Task: estimate the revPBE result for Ba1 Co1 F4 (Cmc21).
Answer: static dielectric constant 14.8